pristine (111) facet of Rh, ordered monolayer of the phosphonic acid C6H7O3P (R-PO(OH)2 → RPO3H* + ½ H2, R = phenyl), 3.22 molecules per nm², 1 per cell
functional: rev-vdW-DF2
remark: not checked against measurements
average reaction energy per adsorbate (uncoated surface and gas as reference, negative = favourable): -1.76 eV
ΔE_rxn per unit area (vs uncoated surface + gas, negative if exothermic): -5.7 eV/nm²
substrate work function before coating: 5.46 eV

bare AlN(10-10), ordered monolayer of the phosphonic acid C12H11O3P (R-PO(OH)2 → RPO3H* + H*, R = biphenyl-4-yl, H* on a surface anion), 3.24 molecules per nm², 1 per cell
functional: BEEF-vdW on rev-vdW-DF2 geometries
remark: not checked against measurements; protons moved, so the layer isn't quite the equation's product
average reaction energy per adsorbate (uncoated surface and gas as reference, negative = favourable): -6.78 eV

clean NiAl(110) surface, ordered monolayer of the carboxylic acid C5H10O2 (R-COOH → RCOO* + ½ H2, R = butyl), 3.46 molecules per nm², 2 per cell
functional: optB88-vdW on rev-vdW-DF2 geometries
remark: not checked against measurements
average reaction energy per adsorbate (uncoated surface and gas as reference, negative = favourable): -2.02 eV

clean TiN(100) surface, ordered monolayer of the sulfonic acid C8H18O3S (R-SO3H → RSO3* + ½ H2, R = octyl), 3.2 molecules per nm², 2 per cell
functional: rev-vdW-DF2
remark: not checked against measurements
average reaction energy per adsorbate (uncoated surface and gas as reference, negative = favourable): -3.24 eV
ΔE_rxn per unit area (vs uncoated surface + gas, negative if exothermic): -10.4 eV/nm²
substrate work function before coating: 3.19 eV